First-principles data

OH/NH-terminated β-Si₃N₄(0001) with 6.0 OH nm⁻² and 6.0 NH nm⁻², N atom (in C16H40N4Ta, which has no bond to the surface; bonded to 2 C and Ta; one of 2 alike) of reacted Ta(NtBu)(NEt2)3 (turned into C16H40N4Ta (with H from the slab, with no bond to the surface)), coverage 0.67 per nm²
functional: HSE06 ΔSCF on r2SCAN+rVV10 geometries
remark: not checked against measurements; the surface is metastable, as it has a lower form; other products may be lower
N 1s CLS vs. N bonded to 2 C and Ta in the free Ta(NtBu)(NEt2)3 molecule: 1.16 eV

α-cristobalite SiO2(101) with 4.9 single silanols per nm², N atom (in C4H12NO3Si; bonded to 2 C and Si) of the adsorbed product of the step O-SiH2(NEt2)* + O3 → O-SiH2(NEtCHMe-OOOH)* (earlier: SiH2(NEt2)2 binds at O-H and loses NEt2 as HNEt2), coverage 0.61 per nm²
functional: HSE06 ΔSCF on r2SCAN+rVV10 geometries
remark: not checked against measurements; the product may have lower forms
N 1s chemical shift of binding energy relative to N bonded to 2 C and Si in free-molecule SiH2(NEt2)2: 0.88 eV

hydroxylated m-HfO₂(1̄11) with 2.3 terminal OH, 2.3 bridging OH and 2.3 H₂O per nm², N atom (in C6H19HfN3; bonded to 2 C and Hf) of reacted Hf(NMe2)4 (split into C6H19HfN3 (with H from the slab, on Hf and O) and C2H7N (with H from the slab, with no bond to the surface)), coverage 0.76 per nm²
functional: PBEsol ΔSCF on r2SCAN+rVV10 geometries
remark: not checked against measurements; other products may be lower
N 1s BE shift from N attached to 2 C and one Hf in TDMAHf vapor: -0.57 eV